compound	space group	system	functional	result
monoclinic Pb3Ti2SnO9	Cm, no. 8	uniaxially strained by -1.5% along [001]	revTPSS	harmonic mean of the directional hole effective masses 0.608 m₀
rhombohedral Pb2Zn2S3Te	R3m, no. 160	-	DFT (PBEsol)	calculated energy band gap 0.0 eV
tetragonal Ru3Ni	P4/mmm, no. 123	-	PBEsol+DMFT	largest long-lived d-shell local moment in the paramagnetic state 0.187 Bohr magnetons; largest instantaneous d-shell magnetic moment 1.594 Bohr magnetons; effective mass enhancement 1.341
rhombohedral ZrMnZn3Hg	R3m, no. 160	+2.4% uniaxial deformation along [0001], cell otherwise fixed	PBEsol+DMFT	largest long-lived d-shell local moment in the paramagnetic state 2.477 Bohr magnetons; largest instantaneous d-shell magnetic moment 3.007 Bohr magnetons
tetragonal CClN	I4mm, no. 107	under 4.5 GPa pressure	HSE06+D3	lattice parameter along the a axis 4.444 angstrom; lattice constant c 5.437 angstrom; mass density 1.901 g/cm^3; mean nearest-neighbor separation 1.300 angstrom; d_min(C–first shell) 1.154 angstrom; longest C bond length in the first coordination shell 1.154 angstrom
tetragonal Ti2SiGeO8	I-4m2, no. 119	-	DFT (PBEsol)	lowest zone-centre optic mode frequency (negative when imaginary) 120.4 cm^-1; average high-frequency dielectric constant 5.956; polarization-averaged long-wavelength refractive index 2.440; Δn (n_e − n_o) 0.016
tetragonal CdCoO2	P4/mmm, no. 123	-	vdW-DF2	elastic stiffness constant C12 103.2 GPa; elastic stiffness constant C13 94.95 GPa; elastic stiffness constant C33 128.2 GPa; elastic stiffness constant C44 44.42 GPa; maximum spin magnetic moment on a single atom 2.547 Bohr magnetons; Poisson's ratio ν_H in the Hill approximation 0.369
tetragonal Nb3Zn2	I4/mmm, no. 139	-	r2SCAN meta-GGA	mean atomic volume 17 Å^3/atom
monoclinic HfTiAu2	C2/m, no. 12	uniaxially strained by +2.4% along [100]	r2SCAN meta-GGA	lattice parameter along the a axis 9.590 angstrom; unit cell dimension b 6.184 angstrom; lattice constant c 6.866 angstrom; mass density 14.08 g/cm^3; mean nearest-neighbor separation 2.851 angstrom; d_min(Hf–first shell) 2.868 angstrom
GdNiO2	P4/mmm	-	DFT (PBEsol)	mean atomic volume 12 Å^3/atom
trigonal Cd6TeS5	P31m, no. 157	-	PET-OMat-S+D3(BJ) (machine-learned potential)	E_form -0.6 eV/atom
orthorhombic Li2HgGeS2Se2	Fmm2, no. 42	under biaxial strain of -2% in the (001) plane	GW (G0W0 from HSE06)	calculated energy band gap 2.8 eV
trigonal Mg3Pb3Se5Te	P3m1, no. 156	-	TM	mean atomic volume 32 Å^3/atom
monoclinic Pd3Ni7	C2/m, no. 12	-	optPBE-vdW	N(E) within ~0.2 eV of E_F 1.615 states/eV per atom; spin polarization P close to the Fermi level -78.10 %; maximum spin magnetic moment on a single atom 0.702 Bohr magnetons
orthorhombic ZrNb2WSe8	Pmm2, no. 25	-	r2SCAN+rVV10	calculated energy band gap 0.0 eV
rhombohedral CdHg3S3Te	R3m, no. 160	-	DFT (PBEsol)	mass density 7.086 g/cm^3; mean nearest-neighbor separation 2.577 angstrom; lattice parameter along the a axis 8.523 angstrom; lattice constant c 10.48 angstrom; ⟨d⟩ from the Hg site to its 4 NNs 2.622 angstrom